compound, symmetry, system, lab value, functional, result
Zn2TeSe, R3m, -, -, "derived from AMSET without the carriers' screening of phonons (r2SCAN's bands fitted to HSE06's, with spin-orbit coupling), and from the phonons' Boltzmann equation (r2SCAN)", peak figure of merit with electrons at 600 K for the lattice scaled from 300 K 0.056
Nb4Ru, R-3m, (11-20) surface, -, r2SCAN, surface energy 2.48 J/m2
Pb₂Zr₆O, "P4/mnc, tetragonal", -, -, r2SCAN, density 8.79 g/cm³; energy above competing phases 124 meV/atom; cohesive energy 5.51 eV/atom; states at Fermi level 0.56 per eV per atom
CoNb₄Ge, "P4/mcc, tetragonal", -, -, r2SCAN with the coupling to phonons, "Sommerfeld coefficient γ in r2SCAN, with any correction for spin-orbit coupling 18.76 mJ/(mol K²)"
Ag2InAlO4, P-3m1, -, -, HSE06, energy of formation -1.45 eV/atom
RhCd₆O₈, "Fm3̄m, cubic", -, -, r2SCAN, calculated band gap 0.00 eV
niobium phosphide, "I4₁md, tetragonal", -, "density 6.5 g/cm³ (tetragonal, 298 K)", r2SCAN, density 6.44 g/cm³; energy above competing phases -167 meV/atom; cohesive energy 6.01 eV/atom; states at Fermi level 0.05 per eV per atom
AgNa₂P, "Cmcm, orthorhombic", -, -, HSE06, calculated least direct gap 1.31 eV
ZnPt₅P, "P4/mmm, tetragonal", -, -, r2SCAN, density 16.96 g/cm³; energy above competing phases -44 meV/atom; cohesive energy 5.20 eV/atom; states at Fermi level 0.40 per eV per atom
Ta₄Li₂O₁₁, "R3̄c, rhombohedral", -, -, r2SCAN+rVV10, bulk modulus 172 GPa
Cd₄O₃S, "I4̄2m, tetragonal", -, -, r2SCAN, volume 18.1 Å³/atom
Pd₄LaSb₂, "P4₂/mnm, tetragonal", -, -, "Eliashberg theory (on r2SCAN's linear response, with PBEsol's spin-orbit correction)", "Sommerfeld coefficient γ in r2SCAN, with any correction for spin-orbit coupling 12.60 mJ/(mol K²); superconducting temperature by anisotropic Eliashberg theory in r2SCAN, with any correction for spin-orbit coupling 0.3 K; electron-phonon coupling λ 0.41; superconducting temperature by isotropic Eliashberg theory 0.2 K; London penetration depth without defects in r2SCAN, with any correction for spin-orbit coupling 68 nm; coherence length without defects 1813 nm"
In₄AuNi, "P4/mmm, tetragonal", -, -, r2SCAN, net moment 0.00 μB/atom
TaVCo4, F-43m, -, -, r2SCAN, net moment 1.14 μB/atom
Sn₂MgSb₂, "Cmc2₁, orthorhombic", -, -, r2SCAN+rVV10, redness a* less yellowness b* 0.9
Ga₄Ta₂C₅ (0001), "R3̄m, rhombohedral", -, -, r2SCAN, surface energy 0.46 J/m2